LiFePb2O6, (010) film, about 8 Å thick (on the ordered crystal's own axes) / HSE06 (remark: not the ground state; doubtful) / E_vac − E_CBM 5.3 eV
tetragonal Ti2MoAl (P4/mmm, #123) / rev-vdW-DF2 (remark: doubtful: it includes the strain energy of another functional's geometry) / ΔHf -0.3 eV per atom
tetragonal Y2IrPt3Al4 (P-4m2, #115), gallium replacing aluminum (site 1 of 3), 1 of 16 replaced / HSE12 / electronic density of states near the Fermi level (within about 0.4 eV) 0.420 states/eV per atom
Fe3AlN4 (R3m), neutral Al vacancy, 32-atom cell / PBEsol (remark: doubtful) / total spin moment per cell 1.975 μB / maximum local spin moment 0.379 μB
orthorhombic TaSi3C4 (Amm2, #38), niobium replacing tantalum, 1 of 4 replaced / PBEsol / electronic density of states near the Fermi level (within about 0.4 eV) 0.282 states/eV per atom
tetragonal BaZn2Sb2(100) surface (P4/nmm, #129), film thickness 12.6 Å / r2SCAN+SOC (remark: doubtful: it includes the strain energy of another functional's geometry) / specific surface energy 0.4 J/m²
TiMo2S6 (Cm), Bi substituting for Mo (site 2 of 2), 1 in 6 / HSE06+D3(BJ) / substitution energy E_sub 5.0 eV
Mg3Se2Te (Cc) / MGGAC (remark: doubtful) / conduction-band effective mass 0.41 m0
trigonal Ca6CuPtAu (P312, #149) / PBEsol / average volume per atom 32 Å³ per atom
monoclinic HfSnSe2Te2(010) surface (C2/m, #12), film thickness 7.7 Å / r2SCAN / E_vac − E_CBM 5.3 eV
FeCoPdNi (P4mm) / PBEsol / second-order elastic constant C12 76.96 GPa / second-order elastic constant C13 166.9 GPa / second-order elastic constant C33 300.9 GPa / second-order elastic constant C44 131.0 GPa / maximum local spin moment 2.745 μB / Poisson's ratio from the Hill-averaged bulk and shear moduli 0.300
tetragonal SrLa2Bi9 (P4/mmm, #123) / HISS / electronic density of states near the Fermi level (within about 0.4 eV) 0.470 states/eV per atom
trigonal Hf2N (P-3m1, #164) / r2SCAN / average volume per atom 15 Å³ per atom
Ag2In (P-6m2), Zn substituting for In (site 1 of 3), 1 in 16 / r2SCAN (remark: doubtful) / electronic density of states near the Fermi level (within about 0.4 eV) 0.244 states/eV per atom
tetragonal RbNaS(100) surface (P4/nmm, #129), film thickness 9.3 Å / HSE06 / E_vac − E_CBM 1.3 eV
α-NbO2 (I41/a), neutral Nb vacancy (site 2 of 2), 48-atom cell, O-rich / LDA (remark: doubtful: it includes the strain energy of another functional's geometry) / formation energy -4.8 eV
tetragonal Zr2Rh12AlGa (I4/mmm, #139) / PBEsol / average volume per atom 14 Å³ per atom
beta-SrHN(110) surface, film thickness 10.4 Å / r2SCAN / specific surface energy 0.6 J/m²
hexagonal Sc3Cu4Si2 (P-62m, #189), neutral silicon vacancy defect, 27-atom supercell, elemental reference states / BEEF-vdW (remark: doubtful: it includes the strain energy of another functional's geometry) / formation energy 2.2 eV
Mn2AsSb (P-6m2), (11-20) surface, 5.6 Å film / v2-sregTM / net spin moment 1.8 μ_B/atom
hexagonal ordered Hf0.5Zr0.5B2 (P6/mmm, #191), titanium replacing zirconium, 1 of 4 replaced / r2SCAN / substitution energy E_sub 0.2 eV
Se2S (P21) / r2SCAN+D3(BJ) / lattice parameter a 4.111 Å / b-axis length 8.281 Å / length of lattice vector c 4.760 Å
triclinic Fe2Si7GeAs3P5 (P1, #1) / r2SCAN / average volume per atom 17 Å³ per atom
YPd4Al3 (R-3m) / r2SCAN / lattice parameter a 4.281 Å / length of lattice vector c 25.22 Å